Calculated properties

compound, symmetry, case, method, remark, result
pair of Cl-on-S defects facing each other across a suspended 2H-MoS₂ monolayer, -, -, rev-vdW-DF2, such values missed their lab check, acceptor ionization energy (-1/0) 1.76 eV; (-1/0) charge transition level below the CBM -0.04 eV; (0/-1) transition level referenced to vacuum -4.40 eV
monoclinic hafnium(IV) oxide, -, "iridium dopant on a hafnium site, net spin moment: 0 μB for charge -1, 1 μB for charge -2", HISS, one charge is never the lowest (negative U); this method missed its lab check, (-2/-1) charge transition level above the VBM 5.43 eV; (-2/-1) charge transition level below the CBM 1.14 eV
cristobalite-like germanium(IV) selenide, No. 122, tantalum dopant on a germanium site, HSE, "spin-orbit coupling matters here, and is left out; less sure for a partly filled d or f shell; a charge may not be stable; the host's gap may be too narrow; this method missed its lab check", acceptor ionization energy (-1/0) 1.72 eV; (-1/0) charge transition level below the CBM 0.76 eV; (-2/-1) charge transition level above the VBM 1.87 eV; (-2/-1) charge transition level below the CBM 0.61 eV
monoclinic ZrO2, P21/c, "B on O's site, on the 4e site with 3 Zr + 1 O neighbours at a mean 2.21 Å", HSE, the host's gap may be too narrow, (+1/+3) charge transition level above the VBM 3.70 eV; (+1/+3) charge transition level below the CBM 1.57 eV; (-1/+1) charge transition level above the VBM 4.50 eV; (-1/+1) charge transition level below the CBM 0.77 eV; (-3/-1) charge transition level above the VBM 4.72 eV; (-3/-1) charge transition level below the CBM 0.55 eV
α-quartz GeO2, P3121, P on O's site, r2SCAN with HSE06 band edges, an unsure finite-size correction; the host's gap may be too narrow; this method missed its lab check, (+4/+5) charge transition level above the VBM 1.09 eV; (+4/+5) charge transition level below the CBM 4.39 eV; (+3/+4) charge transition level above the VBM 1.52 eV; (+3/+4) charge transition level below the CBM 3.96 eV; (+1/+3) charge transition level above the VBM 2.43 eV; (+1/+3) charge transition level below the CBM 3.06 eV
oxygen interstitial defect in amorphous In-Ga-Zn oxide of metal composition In:Ga:Zn = 1:3:6, -, "peroxide site, bond lengths at q = 0: O(1)–Ga 1.88 Å, O(1)–Zn 2.04 Å, O(2)–Ga 1.99 Å, O(2)–Zn 2.00 Å", HSE06 (relaxed in HSE06), "a learned potential made the glass; not checked against measurements, and a related check on crystals missed; one site in one model", (-2/0) charge transition level above the VBM 1.55 eV
4H-carborundum, -, "interstitial nitrogen atom, spin magnetic moments of 1 and 0 μB in charge states 0 and -1, respectively, metastable in charge state 0", HISS, this method missed its lab check, acceptor ionization energy (-1/0) 2.26 eV; (-1/0) charge transition level below the CBM 1.42 eV
diamond cubic elemental silicon, -, "vacancy-chlorine pair (V_Si–Clᵢ), net spin moment: 1 μB for charge +2, 0 μB for charge +1", HISS, may be a broken-symmetry spin state; this method missed its lab check, (+1/+2) charge transition level above the VBM 0.27 eV; (+1/+2) charge transition level below the CBM 1.15 eV
low quartz (silicon(IV) oxide), -, "interstitial lithium atom, net spin moment: 1 μB for charge 0, 0 μB for charge -1", HSE, one charge is never the lowest (negative U), acceptor ionization energy (-1/0) 6.07 eV; (-1/0) charge transition level below the CBM 1.75 eV
Zn on Mo's site in free-standing monolayer 2H-MoSe2, -, -, HSE, such values missed their lab check, (0/+1) charge transition level above the VBM 0.12 eV; donor ionization energy (0/+1) 1.86 eV; (+1/0) transition level referenced to vacuum -5.61 eV; acceptor ionization energy (-1/0) 0.88 eV; (-1/0) charge transition level below the CBM 1.09 eV; (0/-1) transition level referenced to vacuum -4.84 eV
an adatom of Br on free-standing monolayer h-BN, -, -, r2SCAN+rVV10, such values missed their lab check, (0/+1) charge transition level above the VBM -0.93 eV; (+1/0) transition level referenced to vacuum -6.97 eV; acceptor ionization energy (-1/0) 2.05 eV; (0/-1) transition level referenced to vacuum -3.99 eV
ZnTe (zinc telluride), No. 216, phosphorus dopant on a zinc site, DD-RSH-CAM, "spin-orbit coupling matters here, and is left out; a charge may not be stable", (-2/-1) charge transition level above the VBM 2.09 eV; (-2/-1) charge transition level below the CBM 0.72 eV; (-3/-2) charge transition level above the VBM 2.18 eV; (-3/-2) charge transition level below the CBM 0.63 eV
an adatom of K on free-standing monolayer 2H-WSe2, -, -, r2SCAN+rVV10 + spin-orbit coupling, depends on the cell's size; such values missed their lab check, acceptor ionization energy (-1/0) 1.90 eV; (-1/0) charge transition level below the CBM -0.49 eV; (0/-1) transition level referenced to vacuum -3.19 eV
zinc-blende aluminium arsenide, No. 216, "arsenic-on-aluminum antisite, ground-state configuration in each charge state", DD-r2SCAN, not checked against measurements, (+1/+2) charge transition level above the VBM 0.72 eV; pressure coefficient of the (+2/+1) transition level relative to the valence band maximum 20 meV/GPa; d[EC − ε(+2/+1)]/dP -38 meV/GPa
ordered PbZr₀.₅Ti₀.₅O₃, No. 160, interstitial tungsten atom, r2SCAN with HSE06 band edges, "a lower state may be missing; spin-orbit coupling matters here, and is left out; less sure for a partly filled d or f shell; a charge may not be stable; the host's gap is unsure", (+3/+4) charge transition level above the VBM 2.36 eV; (+3/+4) charge transition level below the CBM 1.52 eV; (+2/+3) charge transition level above the VBM 2.54 eV; (+2/+3) charge transition level below the CBM 1.33 eV; (+1/+2) charge transition level above the VBM 2.71 eV; (+1/+2) charge transition level below the CBM 1.16 eV
B4C, Cm, interstitial Fe, HSE, a lower state may be missing; less sure for a partly filled d or f shell; a charge may not be stable; the host's gap may be too narrow; this method missed its lab check, (-2/-1) charge transition level above the VBM 3.71 eV; (-2/-1) charge transition level below the CBM 0.09 eV